According to HSE06, substitutional Ag on the Si site in 4H-silicon carbide (4H polytype, charge 0, spin 3/2, on the hexagonal site of Si, about C3v symmetry, nucleus: C with 3 Si at 1.85 Å and 1 Ag at 2.15 Å, 2.15 Å from the atom with the most spin, mean of 4 alike) has an A_iso(¹³C) of 15.2 MHz, a ¹³C anisotropic hyperfine parameter b (A∥ = a + 2b) of 13.0 MHz, an integrated spin magnetization in the atom's Voronoi volume of 0.444 electrons, an integrated s spin density inside the atomic PAW sphere of 0.014 electrons and an atomic p spin population ρ_p (PAW sphere) of 0.238 electrons.

According to DD-PBE0 on HSE06 geometries, substitutional Tc in cubic diamond (carbon) (charge 0, spin 1/2, about D2d symmetry, nucleus: C with 4 C at 1.51 to 1.56 Å, 2.57 Å from the atom with the most spin, mean of 4 alike) has an A_iso(¹³C) of 38.4 MHz, a ¹³C anisotropic hyperfine parameter b (A∥ = a + 2b) of 2.98 MHz and an integrated spin magnetization in the atom's Voronoi volume of 0.023 electrons.